Simulation summary

HSE gives a neutral Cs antisite on the Rb site in CsRbK2OI2 (I4mm) (periodic cell with 35 atoms) a computed largest energy gap near the Fermi level of 2.556 eV and a computed energy of the lowest unoccupied state relative to the highest occupied state of 2.556 eV. WC gives NaCuCd4In2S8 (Amm2) a formation energy per atom of -0.64 eV per atom. HISS predicts that La12Pd25PtZn8 (Pm-3m) has an electronic DOS in a window of about ±0.4 eV centered on the Fermi energy of 0.314 states/eV per atom. r²SCAN predicts that a neutral Al interstitial in Al8As7Sb (Cm) (periodic cell with 48 atoms) has a greatest distance moved by any host atom of 0.199 Å. HSE predicts that FeCo2 (P21/m) has an electron spin polarization in an energy window around EF of -56.40 % and a maximum site-projected spin moment of 2.986 μ_B. HSE predicts that TiAu2Zn2 (Cmcm) (remark: doubtful: it includes the strain energy of another functional's geometry) has a formation energy per atom of -0.28 eV per atom. PET-OMat-S (machine-learned potential) gives the (010) surface of Y6RuRh5 (Cmmm) (21.5 Å film) a surface formation energy of 1.22 J m⁻². SevenNet-0 (machine-learned potential) predicts that Rh4CoAl5 (P4/mmm) has a B0 of 188 GPa. r²SCAN gives the Au2Sn (101) surface (I4/mmm) (17.0 Å thick film) a mean NN distance of 2.787 Å, a vertical distance between the film's topmost and bottommost nuclei of 15.61 Å and a shortest interatomic distance of 2.745 Å. r²SCAN+D3(BJ) gives Cl substituting for Se (site 1 of 2) in Sn3S4Se2 (P3m1) (1 in 14) a lattice parameter a of 3.714 Å, a unit-cell edge length c of 18.23 Å, an average distance from the dopant site to its 3 nearest neighbors of 2.762 Å and a ΔV/V (per-atom volumes) of 0.178 %. HSE06+D3(BJ) gives Cl substituting for Se (site 6 of 6) in TaW3Se6Te2 (P3m1) (site fraction 1/18) (remark: doubtful) an electronic DOS in a window of about ±0.4 eV centered on the Fermi energy of 0.289 states/eV per atom. GGA-PBEsol gives Ga substituting for Si in a sheet of silicon(IV) sulfide (SiS2) (11.1% Ga doping) a computed largest energy gap near the Fermi level of 1.136 eV and a computed energy of the lowest unoccupied state relative to the highest occupied state of 0.000 eV. HSE predicts that the Ni7In3 (010) surface (C2/m) (3.8 Å thick film) (remark: doubtful: the average over energy may be far from the value at the Fermi level itself, and can even change the other way) has an electronic DOS in a window of about ±0.2 eV centered on the Fermi energy of 0.436 states/eV per atom. HSE gives a neutral P vacancy (site 5 of 8) in Ga5Al3P8 (Cm) (32-atom cell, from the pure elements) (remark: doubtful: it includes the strain energy of another functional's geometry) an E_form of 3.61 eV. HSE gives a neutral C interstitial in TaTi3C4 (Pm-3m) (32-atom cell, chemical potentials of the pure elements) (remark: doubtful: it includes the strain energy of another functional's geometry) an E_form of 4.21 eV. BLYP gives Pt substituting for Cu in CoNiCuAl2 (P3m1) (site fraction 1/6) an electronic DOS in a window of about ±0.4 eV centered on the Fermi energy of 0.603 states/eV per atom. HSE gives the K2LaReN4 (100) surface (I-4) (15.2 Å thick film) an ionization energy of 3.96 eV. vdW-DF2 predicts that the InBNP (010) surface (Cm) (7.5 Å thick film) has an electron affinity χ of 4.55 eV. HSE gives a neutral vacancy on the Ni sublattice in D019 trinickel aluminide (24-atom cell, Ni-rich growth conditions) (remark: doubtful: it includes the strain energy of another functional's geometry) an E_form of 1.39 eV. r²SCAN+D4 gives the (101) surface of BaIn2Te4 (P4/nbm) (5.4 Å film) a surface formation energy of 0.31 J m⁻². r²SCAN-L predicts that In substituting for Pt in Pt3Al (Pm-3m) (site fraction 1/24) has an electronic DOS in a window of about ±0.4 eV centered on the Fermi energy of 0.513 states/eV per atom. r²SCAN+rVV10 gives the RuPt (110) surface (P4/mmm) (11.4 Å thick film) a computed bandgap of 0.00 eV. GGA-PBEsol gives the (111) surface of Pt3O4 (Pm-3n) (6.4 Å film) a surface formation energy of 1.64 J m⁻². GGA-PBEsol predicts that Ni substituting for Zn (site 3 of 3) in Ca2PdZn4Si3 (P-4m2) (site fraction 1/12) (remark: doubtful: it relaxed to a cell whose proportions differ from the given one's by over 8%) has an electronic DOS in a window of about ±0.4 eV centered on the Fermi energy of 0.372 states/eV per atom. r²SCAN gives MnFe2Ge (F-43m) (remark: doubtful) a minimum optical phonon frequency ω_min at the Γ point (imaginary modes negative) of 189.3 cm^-1. rev-vdW-DF2 gives a 2D sheet of Sb2SeTe2 (C2/m) (thickness of 2 layers) (remark: doubtful: the gap is so narrow that the bands may be inverted) a CBM effective mass of 0.10 m_e. HISS gives a neutral vacancy on the Na sublattice (site 1 of 2) in Na2TlSbI6 (R3) (periodic cell with 30 atoms) (remark: doubtful) a total spin moment per cell of 0.500 μ_B and a maximum site-projected spin moment of 0.115 μ_B. r²SCAN gives Mo4AsP3 (Pm) an average distance between As and its 8 nearest neighbours of 2.644 Å and an average distance between P and its 8 nearest neighbours of 2.598 Å. HSE predicts that a neutral Ta antisite on the Ti site in TiTaMoRu (F-43m) (32-atom cell, chemical potentials of the pure elements) (remark: doubtful: it includes the strain energy of another functional's geometry) has an E_form of -0.23 eV. r²SCAN predicts that a neutral vacancy on the Pd sublattice (12-fold site) in CaPd3Ge2 (P63/mmc) (periodic cell with 36 atoms) has an electronic DOS in a window of about ±0.4 eV centered on the Fermi energy of 0.428 states/eV per atom. HSEsol gives a 2D sheet of NbCo2Te3 (P21/m) (thickness of 2 layers) an electronic DOS in a window of about ±0.2 eV centered on the Fermi energy of 0.121 states/eV per atom and a maximum site-projected spin moment of 1.942 μ_B. MACE-MPA-0 (machine-learned potential) predicts that Ni substituting for Rh in BaRh3B2 (P6/mmm) (site fraction 1/18) has an energy of substitution of 0.74 eV.